Computed values

formula & space group & method & remark & alloy formation enthalpy from the Fm-3m parent compounds Ba2FeTaO6 and Sr2FeTaO6 [meV atom⁻¹] \\
\hline
BaSrFeTaO6 & F-43m & LAK & not the ground state; doubtful: it includes the strain energy of another functional's geometry & 7.128 \\